compound & system & functional & remark & result \\
\hline
bare Mo(110) & Cl atom (in Cl3Ta; bonded to Ta) of reacted TaCl5 (split into Cl3Ta (on Mo) and 2 × Cl (on Mo)), coverage 0.89 per nm² & r2SCAN ΔSCF on r2SCAN+rVV10 geometries & not checked against measurements; other products may be lower; a charge-transfer final state, so the main line may lie higher & ΔEB(Cl 2p3/2) + Φ(adsorbate-free surface), relative to the average over 5 Cl bonded to Ta in gaseous TaCl₅ -2.68 eV; final-state (screening) part of the Cl 2p3/2 shift (relative to Cl bonded to Ta in gaseous TaCl5, a mean over 5 such atoms, after adding the adsorbate-free surface's work function) -2.06 eV \\
bare (101̄0) face of beta-Si₃N₄ & Cl atom (bonded to Si of the surface) of reacted HCl (split into Cl (on Si) and H (on N)), coverage 0.76 × 10¹⁴ cm⁻² & HSE06 ΔSCF on r2SCAN+rVV10 geometries & not checked against measurements; other products may be lower & Cl 2p3/2 XPS chemical shift referenced to the Cl atom bonded to H in the free HCl molecule -1.94 eV \\
hydroxylated monoclinic ZrO₂(1̄11) surface (4.5 bridging OH/nm²) & Cl atom (bonded to Si, and to Zr of the surface; accepting an H bond from O) of intact adsorbed Si(nPr)Cl3, coverage 0.75 × 10¹⁴ cm⁻² & r2SCAN ΔSCF on r2SCAN+rVV10 geometries & not checked against measurements; partly dissociated, with a bond stretched by over 18%; at best metastable, as a reacted form is lower; a bond of the surface opens & core-level Cl 2p3/2 binding-energy shift relative to Cl bonded to Si in gaseous Si(nPr)Cl₃ -2.52 eV; initial-state part of the Cl 2p3/2 shift (relative to Cl bonded to Si in gaseous Si(nPr)Cl3) -1.01 eV; final-state (screening) part of the Cl 2p3/2 shift (relative to Cl bonded to Si in gaseous Si(nPr)Cl3) -1.51 eV \\
Pt(111) (clean surface) & Cl atom (bonded to 3 Pt of the surface) of the adsorbed product of the step BCl3 → BCl2* + Cl*, coverage 0.94 × 10¹⁴ cm⁻² & PBEsol ΔSCF on r2SCAN+rVV10 geometries & not checked against measurements; the program warned about the relaxation's electronic state; the product may have lower forms & Cl 2p3/2 binding energy shift relative to Cl bonded to B in gas-phase BCl₃ (work function of the adsorbate-free surface added) -2.43 eV \\
non-crystalline HfO₂ carrying 6.7 OH per nm² of surface & Cl atom (in Cl4Ta; bonded to Ta; accepting an H bond from O) of the adsorbed product of the step O-H* + TaCl5 → O-TaCl4* + HCl, coverage 0.84 × 10¹⁴ cm⁻² & PBEsol ΔSCF on r2SCAN+rVV10 geometries & not checked against measurements; one small patch, and a learned potential made the glass; the product may have lower forms & ΔBE Cl 2p3/2 vs. gaseous TaCl₅ reference averaged over 5 Cl atoms bonded to Ta -3.23 eV \\
TiN(111) with a full NH adlayer extending the nitrogen sublattice & Cl atom (bonded to Zr; accepting an H bond from N; one of 4 alike) of intact adsorbed ZrCl4, coverage 1.08 × 10¹⁴ cm⁻² & RPBE ΔSCF on r2SCAN+rVV10 geometries & not checked against measurements; an idealized termination & Cl 2p3/2 binding energy shift relative to Cl bonded to Zr in gas-phase ZrCl₄ (work function of the adsorbate-free surface added) -5.61 eV \\
AlN(0001) with 75% F coverage relative to the top-layer Al sites & Cl atom (bonded to B) of intact adsorbed BCl3, coverage 1.00 × 10¹⁴ cm⁻² & r2SCAN ΔSCF on r2SCAN+rVV10 geometries & not checked against measurements; the slab has an unscreened polarization field; a bond of the surface opens & Cl 2p3/2 XPS chemical shift referenced to the Cl atom bonded to B in the free BCl₃ molecule -0.97 eV; Cl 2p3/2 BE shift, initial-state part (reference: Cl bonded to B in gas-phase BCl₃) -0.02 eV; final-state component ΔE_final of the Cl 2p3/2 shift from Cl bonded to B in BCl₃ gas -0.95 eV \\
bare W(110) & Cl atom (in Cl4W; bonded to W, and to 2 W of the surface) of reacted WCl6 (split into Cl4W (on W) and 2 × Cl (on W)), coverage 0.88 per nm² & PBEsol ΔSCF on r2SCAN+rVV10 geometries & not checked against measurements; other products may be lower & Cl 2p3/2 binding energy shift relative to Cl bonded to W in gas-phase WCl₆ (work function of the adsorbate-free surface added) -1.28 eV \\
bare Cu(110) & Cl atom (bonded to 2 Cu of the surface) of the adsorbed product of the step MoCl5 → MoCl4* + Cl*, coverage 0.93 per nm² & r2SCAN ΔSCF on r2SCAN+rVV10 geometries & not checked against measurements; the product may have lower forms & Cl 2p3/2 binding energy shift relative to Cl bonded to H in gas-phase HCl (work function of the adsorbate-free surface added) -4.90 eV; Cl 2p3/2 BE shift, initial-state part (adsorbate-free surface WF added, reference: Cl bonded to H in gas-phase HCl) -0.83 eV; electronic relaxation part of the work-function-corrected chlorine 2p3/2 XPS shift vs. Cl attached to H in HCl vapour (Φ of the adsorbate-free surface added) -4.07 eV \\
Si(100)-p(2×2) (clean, buckled dimers) & Cl atom (bonded to Si of the surface; one of 3 alike) of reacted NbCl5 (split into Cl2Nb (on Si) and 3 × Cl (on Si)), coverage 0.85 × 10¹⁴ cm⁻² & r2SCAN ΔSCF on r2SCAN+rVV10 geometries & not checked against measurements; other products may be lower & ΔBE Cl 2p3/2 vs. gaseous NbCl₅ reference averaged over 5 Cl atoms bonded to Nb -1.92 eV; initial-state contribution to the Cl 2p3/2 core-level shift relative to Cl bonded to Nb in gaseous NbCl₅, a mean over 5 such atoms -0.55 eV; ΔEFS(Cl 2p3/2) relative to the mean over 5 Cl atoms bonded to Nb in gaseous NbCl₅ -1.37 eV \\
bare Si0.5Ge0.5(100), with buckled dimers (p(2×2)) & Cl atom (bonded to Si; Cl-Si 2.20 Å) of intact adsorbed Si2Cl6, coverage 0.82 per nm² & HSE06 ΔSCF on r2SCAN+rVV10 geometries & not checked against measurements; one random arrangement of the alloy; at best metastable, as a reacted form is lower & Cl 2p3/2 XPS chemical shift referenced to the Cl atom bonded to Si in the free Si₂Cl₆ molecule -3.35 eV \\